First-principles data

crystal, case, theory, remark, result
bare Rh(111), "ordered monolayer of the phosphonic acid C8H19O3P (R-PO(OH)2 → RPO3* + H2, R = octyl)", optB88-vdW on rev-vdW-DF2 geometries, "not checked against measurements; a small difference, which magnifies errors", "ΔE per added molecule (3.22 → 4.02 molecules/nm², ΔE < 0 favorable) -2.0 eV; ΔE per added molecule (4.02 → 4.60 molecules/nm², ΔE < 0 favorable) -1.6 eV"
RuO4(a) → RuO3(a) + O(a) on Al-terminated RuAl(100) predosed to a coverage of 16.7 H atoms/nm², simulation cell of 1.07 nm² in the surface plane, RPBE//rev-vdW-DF2, "the surface itself rearranges; the layer rearranges into a higher form than its reference, and a lower one may exist; the saddle has no imaginary mode on a rigid slab", "forward barrier Ea,fwd, referenced to the adsorbed reactant 0.85 eV"
bare Co(0001), "surface Co atom (bonded to 9 Co, and to Br and Hf of the adsorbate; 0.1 Å above the adsorbate-free surface's top heavy atom; one of 2 alike) beside intact adsorbed HfBr4, coverage 1.19 per nm²", r2SCAN ΔSCF on r2SCAN+rVV10 geometries, "its lab check passed, but had no case like this; about the mean of a spin-split line", ΔBE(Co 2p3/2) vs. the substrate peak -0.11 eV; initial-state contribution to the Co 2p3/2 core-level shift relative to the substrate peak -0.13 eV; final-state term of ΔEB(Co 2p3/2) relative to the substrate peak 0.02 eV
the aqueous reaction HOOCCOOH + Ge(OH)3(OGe(OH)3) → Ge(OH)3(OC(O)(C(O)(OH))) + Ge(OH)4, "undissociated molecules at 1 mol/L in pure water, no explicit solvent", r2SCAN-D4/SMD//B3LYP-D4, checked against only a few measurements, Gibbs free energy of reaction at 25 °C 2.7 kJ mol⁻¹